DFT results

formula; symmetry; method; result
orthorhombic RuRh₅Al₆; Immm; r²SCAN; "states at the Fermi level per eV per atom of its element (Ru 4d) 0.22; states at the Fermi level per eV per atom of its element (Rh 4d) 0.19; states at the Fermi level per eV per atom of its element (Al 3p) 0.070"
monoclinic Rh₄PdPt₈; C2/m; r²SCAN; "states at the Fermi level per eV per atom of its element (Rh 4d) 1.56; states at the Fermi level per eV per atom of its element (Pd 4d) 0.93; states at the Fermi level per eV per atom of its element (Pt 5d) 1.12"
orthorhombic LaMg₄Rh; Pmma; r²SCAN; "states at the Fermi level per eV per atom of its element (La 5d) 1.09; states at the Fermi level per eV per atom of its element (La 4f) 0.093; states at the Fermi level per eV per atom of its element (Rh 4d) 0.30"
Sr4InP; P4/mmm; r²SCAN; "states at the Fermi level per eV per atom of its element (Sr 4d) 0.35; states at the Fermi level per eV per atom of its element (In 5s) 0.023; states at the Fermi level per eV per atom of its element (In 5p) 1.06; states at the Fermi level per eV per atom of its element (P 3p) 0.051"
orthorhombic Nb₂WAu; Cmmm; r²SCAN; "states at the Fermi level per eV per atom of its element (Nb 4d) 0.69; states at the Fermi level per eV per atom of its element (W 5d) 0.43; states at the Fermi level per eV per atom of its element (Au 5d) 0.13"
orthorhombic Ca₃RhAg; Fmmm; r²SCAN; "states at the Fermi level per eV per atom of its element (Ca 3d) 0.39; states at the Fermi level per eV per atom of its element (Rh 4d) 0.21; states at the Fermi level per eV per atom of its element (Ag 4d) 0.024"
Ca6Au5Sn; Immm; r²SCAN; "states at the Fermi level per eV per atom of its element (Ca 3d) 0.45; states at the Fermi level per eV per atom of its element (Au 5d) 0.048; states at the Fermi level per eV per atom of its element (Sn 5s) 0.022; states at the Fermi level per eV per atom of its element (Sn 5p) 0.51"
Ra2MnZn2As2O2; I4/mmm; r²SCAN; "states at the Fermi level per eV per atom of its element (Ra 6d) 0.021; states at the Fermi level per eV per atom of its element (Mn 3d) 0.099; states at the Fermi level per eV per atom of its element (Zn 3d) 0.001; states at the Fermi level per eV per atom of its element (As 4s) 0.00; states at the Fermi level per eV per atom of its element (As 4p) 0.011; states at the Fermi level per eV per atom of its element (O 2p) 0.055"
hexagonal Sc₃Au₂Ga₃; P-62m; r²SCAN; "states at the Fermi level per eV per atom of its element (Sc 3d) 0.66; states at the Fermi level per eV per atom of its element (Au 5d) 0.067; states at the Fermi level per eV per atom of its element (Ga 4s) 0.050; states at the Fermi level per eV per atom of its element (Ga 4p) 0.34"
BaIn4Ga; Cmcm; r²SCAN; "states at the Fermi level per eV per atom of its element (Ba 5d) 0.41; states at the Fermi level per eV per atom of its element (In 5s) 0.11; states at the Fermi level per eV per atom of its element (In 5p) 0.33; states at the Fermi level per eV per atom of its element (Ga 4s) 0.11; states at the Fermi level per eV per atom of its element (Ga 4p) 0.25"
monoclinic Mg₃CrHf₂N₆; C2/m; r²SCAN; "states at the Fermi level per eV per atom of its element (Cr 3d) 1.31; states at the Fermi level per eV per atom of its element (Hf 5d) 0.042; states at the Fermi level per eV per atom of its element (N 2p) 0.27"
orthorhombic EuPdIn; Pnma; r²SCAN; "states at the Fermi level per eV per atom of its element (Eu 5d) 0.53; states at the Fermi level per eV per atom of its element (Eu 4f) 0.87; states at the Fermi level per eV per atom of its element (Pd 4d) 0.19; states at the Fermi level per eV per atom of its element (In 5s) 0.047; states at the Fermi level per eV per atom of its element (In 5p) 0.64"
tetragonal Ni₂FeGe; P4/mmm; r²SCAN; "states at the Fermi level per eV per atom of its element (Ni 3d) 0.40; states at the Fermi level per eV per atom of its element (Fe 3d) 0.42; states at the Fermi level per eV per atom of its element (Ge 4s) 0.009; states at the Fermi level per eV per atom of its element (Ge 4p) 0.10"
hexagonal Sc₂Co₁₂Si₇; P-6; r²SCAN; "states at the Fermi level per eV per atom of its element (Sc 3d) 0.56; states at the Fermi level per eV per atom of its element (Co 3d) 0.71; states at the Fermi level per eV per atom of its element (Si 3p) 0.20"
rhombohedral CuCdF₆; R-3; r²SCAN; "states at the Fermi level per eV per atom of its element (Cu 3d) 0.48; states at the Fermi level per eV per atom of its element (Cd 4d) 0.061; states at the Fermi level per eV per atom of its element (F 2p) 0.18"
NaCl-type PuSb; -; r2SCAN+rVV10; "states at the Fermi level per eV per atom of its element (Pu 6d) 0.12; states at the Fermi level per eV per atom of its element (Pu 5f) 0.39; states at the Fermi level per eV per atom of its element (Sb 5s) 0.001; states at the Fermi level per eV per atom of its element (Sb 5p) 0.043"
tetragonal Pt₅GaSn; P4/mmm; r²SCAN; "states at the Fermi level per eV per atom of its element (Pt 5d) 0.47; states at the Fermi level per eV per atom of its element (Ga 4s) 0.019; states at the Fermi level per eV per atom of its element (Ga 4p) 0.26; states at the Fermi level per eV per atom of its element (Sn 5s) 0.12; states at the Fermi level per eV per atom of its element (Sn 5p) 0.14"
tetragonal LaY₃Al₄; P4/mmm; r²SCAN; "states at the Fermi level per eV per atom of its element (La 5d) 0.39; states at the Fermi level per eV per atom of its element (La 4f) 0.077; states at the Fermi level per eV per atom of its element (Y 4d) 0.37; states at the Fermi level per eV per atom of its element (Al 3p) 0.15"
monoclinic Sc₆Si₂BiSe₃; C2/m; r²SCAN; "states at the Fermi level per eV per atom of its element (Sc 3d) 0.38; states at the Fermi level per eV per atom of its element (Si 3p) 0.081; states at the Fermi level per eV per atom of its element (Bi 6s) 0.001; states at the Fermi level per eV per atom of its element (Bi 6p) 0.11; states at the Fermi level per eV per atom of its element (Se 4p) 0.044"
LiRhZnSn; F-43m; r²SCAN; "states at the Fermi level per eV per atom of its element (Rh 4d) 0.53; states at the Fermi level per eV per atom of its element (Zn 3d) 0.011; states at the Fermi level per eV per atom of its element (Sn 5s) 0.047; states at the Fermi level per eV per atom of its element (Sn 5p) 0.52"
tetragonal MgMn₂Au₉; P4/mmm; r²SCAN; "states at the Fermi level per eV per atom of its element (Mn 3d) 0.30; states at the Fermi level per eV per atom of its element (Au 5d) 0.10"
Ni7B3; P63mc; r²SCAN; "states at the Fermi level per eV per atom of its element (Ni 3d) 0.53; states at the Fermi level per eV per atom of its element (B 2p) 0.21"
monoclinic Ti₄W₂C₃P₃; C2/c; r²SCAN; "states at the Fermi level per eV per atom of its element (Ti 3d) 0.54; states at the Fermi level per eV per atom of its element (W 5d) 0.52; states at the Fermi level per eV per atom of its element (C 2p) 0.061; states at the Fermi level per eV per atom of its element (P 3p) 0.078"
monoclinic La₈Ru₂Ir₃; C2/m; r²SCAN; "states at the Fermi level per eV per atom of its element (La 5d) 0.52; states at the Fermi level per eV per atom of its element (La 4f) 0.044; states at the Fermi level per eV per atom of its element (Ru 4d) 0.23; states at the Fermi level per eV per atom of its element (Ir 5d) 0.10"
hexagonal Y₆NiGe₂; P-62m; r²SCAN; "states at the Fermi level per eV per atom of its element (Y 4d) 0.82; states at the Fermi level per eV per atom of its element (Ni 3d) 0.43; states at the Fermi level per eV per atom of its element (Ge 4s) 0.023; states at the Fermi level per eV per atom of its element (Ge 4p) 0.32"
orthorhombic Ca₂Au₃; Cmcm; r²SCAN; "states at the Fermi level per eV per atom of its element (Ca 3d) 0.32; states at the Fermi level per eV per atom of its element (Au 5d) 0.042"
tetragonal MgTa₂Ir₃; P4/mmm; r²SCAN; "states at the Fermi level per eV per atom of its element (Ta 5d) 1.04; states at the Fermi level per eV per atom of its element (Ir 5d) 0.40"
orthorhombic Co₂Si; Pnma; r²SCAN; "states at the Fermi level per eV per atom of its element (Co 3d) 0.59; states at the Fermi level per eV per atom of its element (Si 3p) 0.13"
Pr2MgGe2; P4/mbm; r²SCAN; "states at the Fermi level per eV per atom of its element (Pr 5d) 0.60; states at the Fermi level per eV per atom of its element (Ge 4s) 0.002; states at the Fermi level per eV per atom of its element (Ge 4p) 0.15"
orthorhombic Y₃SbP; Pnma; r2SCAN+rVV10; "states at the Fermi level per eV per atom of its element (Y 4d) 0.78; states at the Fermi level per eV per atom of its element (Sb 5s) 0.008; states at the Fermi level per eV per atom of its element (Sb 5p) 0.046; states at the Fermi level per eV per atom of its element (P 3p) 0.061"
tetragonal TaNb₂W; P4/mmm; r²SCAN; "states at the Fermi level per eV per atom of its element (Ta 5d) 1.14; states at the Fermi level per eV per atom of its element (Nb 4d) 0.92; states at the Fermi level per eV per atom of its element (W 5d) 0.74"
Ba2Pt4Sn3As; P-4m2; r²SCAN; "states at the Fermi level per eV per atom of its element (Ba 5d) 0.51; states at the Fermi level per eV per atom of its element (Pt 5d) 0.32; states at the Fermi level per eV per atom of its element (Sn 5s) 0.056; states at the Fermi level per eV per atom of its element (Sn 5p) 0.63; states at the Fermi level per eV per atom of its element (As 4s) 0.032; states at the Fermi level per eV per atom of its element (As 4p) 0.27"